First-principles data

crystal	case	theory	remark	segregation energy from the same defect in bulk WSi2 (negative if bound) [eV]
diffusion of the pair of substitutional Cu and a vacancy on Si sites along the (114)[1-10] symmetric tilt grain boundary in C11b WSi2	-	r2SCAN	not checked against measurements	-3.02
diffusion of the Si self-interstitial along the coincidence interface of tetragonal WSi2(110) with N-terminated TiN(111)	matched at 4:9 surface cells, rotated by 0.2°, TiN strained by 1.2% and 0.4%	PBEsol	the same calculation in r2SCAN missed its lab check; an idealized interface	-6.29